MoSrF5 in No. 15
functional: r2SCAN+U
average QTAIM charge of Sr: 1.76 e
average QTAIM charge of Mo: 2.16 e
average QTAIM charge of F: -0.78 e

Ba2Sr2Au in P4/mmm
functional: r²SCAN
E_form: -0.35 eV atom⁻¹